Calculated properties

SrPd₅Bi₂ [Immm] / DFT (r2SCAN) / volume: 21.4 Å³ per atom
Al₆PAs₅ [C2], (1 0 0) facet, film thickness 17.9 Å / TASK / electron affinity: 3.96 eV
W2MoPd [P4/nmm] / r2SCAN+SOC (remark: doubtful: the average over energy may be far from the value at the Fermi level itself, and can even change the other way) / density of states within about 0.4 eV of the Fermi level: 0.690 states/eV per atom
YCuMnGe₂ [I4̄m2] / hybrid DFT (HSE06) / density of states within about 0.4 eV of the Fermi level: 0.287 states/eV per atom / spin polarisation near the Fermi level: -36.07 % / largest spin moment on one atom: 3.997 μB
BaSrSn₂Zn₂Sb₄ [Cm] / MACE-MPA-0 (machine-learned potential) / transverse speed of sound in a polycrystal: 1.689 km/s / elastic Debye temperature: 179.0 K
VSiSb [P4/nmm], (1 0 0) facet, film thickness 3.5 Å / r2SCAN+rVV10 / largest spin moment on one atom: 1.916 μB
SiO₂ [P2₁2₁2₁], Fe_Si center (site 2 of 2), substituted fraction x = 1/8 / hybrid DFT (HSE06) / theoretical gap between filled and empty levels: 2.251 eV / net spin moment of the cell: 4 μB / largest spin moment on one atom: 3.216 μB
W2Ru5Ir [I4/mmm] / hybrid DFT (HSE06) / density of states within about 0.4 eV of the Fermi level: 0.593 states/eV per atom
WMoSSe2Te [P3m1], neutral S-on-W antisite (next to 6 Se), 48-atom cell, from the pure elements / r2SCAN+D3(BJ) / formation energy: 5.53 eV
orthorhombic LaScO₃, S_O center (4-fold site), substituted fraction x = 1/24 / hybrid DFT (HSE06) / lattice constant a: 5.764 Å / lattice constant b: 8.315 Å / lattice constant c: 5.695 Å / mean distance from the doped site to its 4 nearest neighbours: 2.587 Å / change in volume per atom: 3.013 %
LaAu2In2 [I4/mmm], (100) surface, 8.7 Å film / vdW-DF2 / work function: 3.87 eV
HfZr3Sb2P2 [P3m1] / AM05 / density of states within about 0.2 eV of the Fermi level: 0.230 states/eV per atom
Ba₃Sr₃Mg₂ [C2/m] / DFT-PBEsol / volume: 46.6 Å³ per atom
GaAlSb2 [Pmn21], (100) surface, 13.0 Å film / rev-vdW-DF2 / electron affinity: 4.10 eV
Fe₃Al [Fm3̄m], Ag_Al center, x_Ag = 25% / DFT-PBEsol / density of states within about 0.4 eV of the Fermi level: 0.988 states/eV per atom / spin polarisation near the Fermi level: -33.26 % / net spin moment of the cell: 24.92 μB / largest spin moment on one atom: 2.445 μB
MgSe [P4₂/mnm], As_Se center, substituted fraction x = 1/16 / hybrid DFT (HSE06) / substitution energy: 2.92 eV
Y₅Zn₂Bi [I4/mcm] / HSE12 / density of states within about 0.4 eV of the Fermi level: 0.535 states/eV per atom
BaZn₂Al [R3̄m] / DFT-PBEsol / elastic Debye temperature: 238.7 K
Ca₆Mg₅Al [C2/m], Zn_Mg center (site 1 of 3), substituted fraction x = 1/10 / DFT (LDA) / density of states within about 0.4 eV of the Fermi level: 0.737 states/eV per atom
MgRh₃B [Amm2], neutral Mg_Rh center (14-fold site), calculated in a cell of 30 atoms / hybrid DFT (HSE06) / density of states within about 0.4 eV of the Fermi level: 0.451 states/eV per atom
Al₂TeSe₄ [I4/m] / DFT (r2SCAN) / hole mass (harmonic mean over directions): 0.951 m_e / shear modulus (Hill average): 21.46 GPa / Young's modulus (Hill average): 48.38 GPa / elastic constant C11: 47.67 GPa / elastic constant C12: -8.03 GPa / elastic constant C13: 12.61 GPa
Ge₁₁SiC₄ [Pm], neutral Siᵢ center, 48-atom supercell, referenced to the pure elements / r2SCAN+SOC (remark: doubtful: it includes the strain energy of another functional's geometry) / formation energy: 3.07 eV
Cd6Sn2S4TeSe3 [Fmm2] / PET-OMat-S (machine-learned potential) / formation energy: -0.44 eV per atom
Tl2S2Te [Cmc21], (110) surface, 11.9 Å film / DFT (r2SCAN) / surface energy: 0.19 J/m²